Calculations on Ag2Mo3Te3O16 (C2) with r2SCAN meta-GGA yield an Ag 4d orbital occupancy per atom of 9.9, a band center ε_4d − E_VBM of occupied Ag states of -1.28 eV, a Mo 4d orbital occupancy per atom of 3.4, a band center ε_4d − E_VBM of occupied Mo states of -4.93 eV, a Te 5s orbital occupancy per atom of 1.4 and a band center ε_5s − E_VBM of occupied Te states of -8.66 eV.
Calculations on Au3InPd (Cmcm) with r2SCAN meta-GGA yield an In 5p orbital occupancy per atom of 2.2 and an In 5p-band center vs. EF (occupied states) of -4.16 eV.
With r2SCAN meta-GGA, we obtain for BaCuIrRh (R3m) a Ba 5p orbital occupancy per atom of 6.0, a Ba 5p-band center vs. EF (occupied states) of -13.61 eV, a Rh 4d orbital occupancy per atom of 8.4, a Rh 4d-band center vs. EF (occupied states) of -2.80 eV, an Ir 5d orbital occupancy per atom of 8.1 and an Ir 5d-band center vs. EF (occupied states) of -2.67 eV.
With r2SCAN+U, we obtain for GaO6TaV (P4_2nm) a V 3d orbital occupancy per atom of 2.9, a band center ε_3d − E_VBM of occupied V states of -3.06 eV, an O 2p orbital occupancy per atom of 4.9 and a band center ε_2p − E_VBM of occupied O states of -3.28 eV.
Calculations on Sb3SnZr2 (P-4m2) with r2SCAN meta-GGA yield a Zr 4d orbital occupancy per atom of 3.2, a Zr 4d-band center vs. EF (occupied states) of -2.12 eV, a Sn 5s orbital occupancy per atom of 1.4, a Sn 5s-band center vs. EF (occupied states) of -7.75 eV, a Sn 5p orbital occupancy per atom of 2.7 and a Sb 5s orbital occupancy per atom of 1.6.
With r2SCAN meta-GGA, we obtain for AlLa2Ru3 (P6_3/mmc) a La 5d orbital occupancy per atom of 2.4, a La 5d-band center vs. EF (occupied states) of -2.25 eV, a La 4f orbital occupancy per atom of 0.2, a La 4f-band center vs. EF (occupied states) of -1.62 eV, a Ru 4d orbital occupancy per atom of 7.3 and a Ru 4d-band center vs. EF (occupied states) of -2.10 eV.
With r2SCAN meta-GGA, we obtain for AsPd2SnSr (P4/nmm) a Pd 4d orbital occupancy per atom of 9.3, a Pd 4d-band center vs. EF (occupied states) of -3.33 eV, a Sn 5s orbital occupancy per atom of 1.5, a Sn 5s-band center vs. EF (occupied states) of -7.56 eV, a Sn 5p orbital occupancy per atom of 3.0 and a Sn 5p-band center vs. EF (occupied states) of -2.69 eV.
Calculations on CsSeO3F (P21/c) with r2SCAN meta-GGA yield a Cs 5p orbital occupancy per atom of 6.0, a band center ε_5p − E_VBM of occupied Cs states of -5.00 eV, a Se 4p orbital occupancy per atom of 1.5, a band center ε_4p − E_VBM of occupied Se states of -4.84 eV, an O 2p orbital occupancy per atom of 4.9 and a band center ε_2p − E_VBM of occupied O states of -1.60 eV.
With r2SCAN meta-GGA, we obtain for CN3O6Rb (P2_1/c) a Rb 4p orbital occupancy per atom of 6.0, a band center ε_4p − E_VBM of occupied Rb states of -8.47 eV, a C 2p orbital occupancy per atom of 1.9, a band center ε_2p − E_VBM of occupied C states of -2.61 eV, a N 2p orbital occupancy per atom of 1.8 and a band center ε_2p − E_VBM of occupied N states of -7.52 eV.
Calculations on C7H5FN3S4 (P-42_1m) with r2SCAN+rVV10 yield a S 3p orbital occupancy per atom of 3.6, a band center ε_3p − E_VBM of occupied S states of -5.01 eV, a F 2p orbital occupancy per atom of 5.0 and a band center ε_2p − E_VBM of occupied F states of -8.06 eV.
Calculations on Cl6RbTl2U (R3) with r2SCAN+U yield a Rb 4p orbital occupancy per atom of 6.0, a band center ε_4p − E_VBM of occupied Rb states of -11.42 eV, a Tl 6s orbital occupancy per atom of 2.0, a band center ε_6s − E_VBM of occupied Tl states of -5.32 eV, a Tl 6p orbital occupancy per atom of 0.6 and a U 6d orbital occupancy per atom of 1.6.
Calculations on In5NiZr (P4/mmm) with r2SCAN meta-GGA yield an In 5p orbital occupancy per atom of 2.1 and an In 5p-band center vs. EF (occupied states) of -3.91 eV.
Calculations on GdSSeTl (R3m) with r2SCAN+rVV10 yield a Tl 6s orbital occupancy per atom of 1.9, a band center ε_6s − E_VBM of occupied Tl states of -4.68 eV, a Tl 6p orbital occupancy per atom of 0.9, a Gd 5d orbital occupancy per atom of 1.8, a Gd 4f orbital occupancy per atom of 7.1 and a band center ε_4f − E_VBM of occupied Gd states of -5.00 eV.
With r2SCAN meta-GGA, we obtain for CaO6SbTa (P-31c) a Ta 5d orbital occupancy per atom of 2.3, a band center ε_5d − E_VBM of occupied Ta states of -3.20 eV, a Sb 5s orbital occupancy per atom of 0.7, a band center ε_5s − E_VBM of occupied Sb states of -7.20 eV, a Sb 5p orbital occupancy per atom of 1.0 and a band center ε_5p − E_VBM of occupied Sb states of -4.15 eV.
With r2SCAN+rVV10, we obtain for C10H22Cl4N2Pt (P2_1/c) a C 2p orbital occupancy per atom of 3.0, a band center ε_2p − E_VBM of occupied C states of -5.36 eV, a Cl 3p orbital occupancy per atom of 5.5 and a band center ε_3p − E_VBM of occupied Cl states of -2.52 eV.
With r2SCAN+rVV10, we obtain for C8H7N3O (P21/c) a C 2p orbital occupancy per atom of 2.7, a band center ε_2p − E_VBM of occupied C states of -5.33 eV, a H 1s orbital occupancy per atom of 0.7, a band center ε_1s − E_VBM of occupied H states of -6.77 eV, an O 2p orbital occupancy per atom of 4.7 and a band center ε_2p − E_VBM of occupied O states of -4.79 eV.
With r2SCAN meta-GGA, we obtain for lead diiodate (P2_1/c) a Pb 6s orbital occupancy per atom of 1.9, a band center ε_6s − E_VBM of occupied Pb states of -4.89 eV, a Pb 6p orbital occupancy per atom of 0.8, a band center ε_6p − E_VBM of occupied Pb states of -3.28 eV, an I 5p orbital occupancy per atom of 2.3 and a band center ε_5p − E_VBM of occupied I states of -5.02 eV.
Calculations on Br2Cu2FrI (P2_1/m) with r2SCAN+rVV10 yield a Cu 3d orbital occupancy per atom of 9.9, a band center ε_3d − E_VBM of occupied Cu states of -1.43 eV, an I 5p orbital occupancy per atom of 5.4, a band center ε_5p − E_VBM of occupied I states of -3.64 eV, a Br 4p orbital occupancy per atom of 5.6 and a band center ε_4p − E_VBM of occupied Br states of -3.24 eV.
With r2SCAN meta-GGA, we obtain for BiMoNaO8S (I-4) a S 3p orbital occupancy per atom of 1.2, a band center ε_3p − E_VBM of occupied S states of -6.28 eV, an O 2p orbital occupancy per atom of 4.8 and a band center ε_2p − E_VBM of occupied O states of -2.53 eV.
With r2SCAN meta-GGA, we obtain for MgNi2As2 (C2/m) a Ni 3d orbital occupancy per atom of 8.9, a Ni 3d-band center vs. EF (occupied states) of -2.33 eV, an As 4s orbital occupancy per atom of 1.7, an As 4s-band center vs. EF (occupied states) of -12.12 eV, an As 4p orbital occupancy per atom of 3.9 and an As 4p-band center vs. EF (occupied states) of -4.73 eV.
With r2SCAN meta-GGA, we obtain for NiRuSe4 (P2_1/c) a Ni 3d orbital occupancy per atom of 8.6, a band center ε_3d − E_VBM of occupied Ni states of -2.84 eV, a Ru 4d orbital occupancy per atom of 7.2, a band center ε_4d − E_VBM of occupied Ru states of -2.51 eV, a Se 4p orbital occupancy per atom of 4.3 and a band center ε_4p − E_VBM of occupied Se states of -4.51 eV.
With r2SCAN+rVV10, we obtain for Ac2BrIr (R-3m) a Br 4p orbital occupancy per atom of 5.3 and a Br 4p-band center vs. EF (occupied states) of -5.64 eV.
Calculations on AgCrS4Ti (P2) with r2SCAN meta-GGA yield an Ag 4d orbital occupancy per atom of 9.8, a band center ε_4d − E_VBM of occupied Ag states of -3.68 eV, a Cr 3d orbital occupancy per atom of 4.7, a band center ε_3d − E_VBM of occupied Cr states of -2.48 eV, a Ti 3d orbital occupancy per atom of 2.6 and a band center ε_3d − E_VBM of occupied Ti states of -3.41 eV.
With r2SCAN meta-GGA, we obtain for AuBiPd (I4mm) a Bi 6p orbital occupancy per atom of 3.1 and a Bi 6p-band center vs. EF (occupied states) of -4.06 eV.